Computed values

DFT (r2SCAN) predicts that the (01-11) 10H-carborundum surface (space group P3m1, No. 156) (remark: may be polar) has an E_surf of 3.38 J/m2. Measurements on SiC (hexagonal, P63mc) find a mean surface energy of 3 J/m².